crystal  space group  system  functional  calculated energy gap [eV]  experiment
YTiNbIr2  I-4m2  (100) surface, 8.6 Å film  DFT (PBEsol)  0.00  -
ordered Sn0.2Ge0.4Si0.4  C2/m  (110) surface plane, 8.0 Å film, hydrogen-capped  HSE03  1.98  -
AgHS  Ama2  (110) surface plane, 4.3 Å film  DFT (PBEsol)  2.27  -
Ca2Ti3O8  C2/m  (110) surface plane, 10.4 Å film  HISS  5.42  -
RuFeSi  Cmcm  (100) surface plane, 5.7 Å film  DFT (PBEsol)  0.00  -
Mg2CdHgSeTe3  Pm  -  DD-PBE0  1.68  -
AcAt3  -  (0001) film, about 12 Å thick  hybrid DFT (HSE06)  3.16  -
stannite-type CuZn2InS4  -  -  hybrid DFT (HSE06)  2.05  -
Cs2GeI4  I4/mmm  (100) surface plane, 8.7 Å film  hybrid DFT (HSE06)  1.56  -
Ta2NbCo2Cu  I4/mmm  -  hybrid DFT (HSE06)  0.00  -
CsInBr3  R-3  (10-10) surface plane, 4.7 Å film  hybrid DFT (HSE06)  2.65  -
MoO2Cl2  Cc  nanosheet, 1 layer  HISS  3.78  -
CdPbS2  P4/mmm  -  hybrid DFT (HSE06)  0.00  -
LaAuSn  P63mc  (11-20) surface, 4.8 Å film  HSE03  0.18  -
BaPdO3  C2/m  (010) surface plane, 5.6 Å film  hybrid DFT (HSE06)  3.15  -
post-perovskite CaSnO3  -  -  hybrid DFT (HSE06)  4.38  CaSnO3 (perovskite, Pnma): optical gap 4.44 eV